When Rb3BAs2 [C2/c] (+5.4% shear strain between [001] and [010]) is calculated with DFT (r2SCAN), the calculated minimum direct band gap is 2.049 eV.
When HfTi₃Zr₄N₂ [Fmmm, No. 69] is calculated with hybrid DFT (HSE06), the heat of formation is -0.72 eV per atom.